compound & symmetry & method & electron band mass [mₑ] \\
\hline
InGa₃P₂Sb₂ & C2 & DFT (r2SCAN) & 0.07 \\